Calculated properties

tetragonal intermetallic Mg5ZnGa4 (P4/mmm), (1 1 0) face, 9.3 Å thin film
functional: hybrid DFT (HSE06)
remark: doubtful: the cells may differ in a second way, such as a distortion that only some of them made, so their differences needn't come from the stated change
work function φ: 3.88 eV